{"formula": "TiTa2Nb2", "sg": "C2/m", "xc": "r2SCAN", "E_form [eV atom⁻¹]": 0.02}
{"formula": "Ag2PbSeS2", "sg": "Cmc21", "xc": "HSE06+D3", "E_form [eV atom⁻¹]": -0.09}